Calculated properties

rev-vdW-DF2 on r2SCAN+rVV10 geometries run on BPSG with an atomic ratio B:P:Si = 3:2:14 (modeled as Si28B6P4O75), reaction P-O + HBr → P-Br + H-O of one molecule with one P-O bond, one 1.56 Å bond chosen for a low-energy saddle point, first coordination shell 4 O around the attacked P and 1 B + 1 P around the leaving O, whose bond angle is 110° (remark: not checked against measurements; the glass is a bond-switching model; other bonds change too; the molecule is no longer intact at the start; includes a lasting rearrangement of the glass) finished: initial-state energy (molecule next to the bond) referenced to the free gas and the bare glass = -0.13 eV
r2SCAN on r2SCAN+rVV10 geometries run on amorphous TeO2, reaction Te-O + H2O → Te-OH + H-O of one molecule with one Te-O bond, at one 2.13 Å bond picked as typical, with the attacked Te bonded to 4 O, and the leaving O to 2 Te at an angle of 132° to the bond (remark: not checked against measurements; a learned potential made the glass; other bonds change too) finished: initial-state energy (molecule next to the bond) referenced to the free gas and the bare glass = 0.01 eV
r2SCAN+rVV10 run on hydrogenated amorphous silicon carbide (a-SiC:H, 42 at.% H, Si40C44H60 cell), reaction Si-Si + HBr → Si-Br + H-Si of one molecule with one Si-Si bond, at one 2.39 Å bond picked for a low transition state, for a low product and as typical, with the attacked Si bonded to 2 C and 2 Si, and the leaving Si to 1 H, 2 C and 1 Si at angles of 98°, 116° and 116° to the bond (remark: not checked against measurements; the glass is a bond-switching model) finished: initial-state energy (molecule next to the bond) referenced to the free gas and the bare glass = 0.41 eV
r2SCAN on r2SCAN+rVV10 geometries run on amorphous HfSiO4, reaction Si-O + NH3 → Si-NH2 + H-O of one molecule with one Si-O bond, at one 1.62 Å bond picked as typical, with the attacked Si bonded to 4 O, and the leaving O to 2 Si at an angle of 133° to the bond (remark: not checked against measurements; a learned potential made the glass; other bonds change too; the search is unsure in glasses with a metal) finished: initial-state energy (molecule next to the bond) referenced to the free gas and the bare glass = -0.47 eV